formula, case, theory, remark, quadrupole coupling C_Q of ⁷¹Ga [MHz]
"InGaZnO4 (amorphous, low density, 5.24 g/cm³)", "Ga atom (bonded to 4 O; 3.42 Å from the defect) at an O vacancy holding one H (charge -1; as H on metal; the missing O was bonded to 1 In, 1 Ga and 1 Zn; nearest metals Ga at 1.8 Å, Zn at 2.1 Å, In at 2.3 Å, Zn at 2.9 Å and Zn at 3.2 Å)", LAK on r2SCAN geometries, "such values missed their lab check; a learned potential made the glass; it may ionize in a larger cell; metals trap two of the electrons, and in HSE06 such forms are almost never as stable as charge +1", -20.4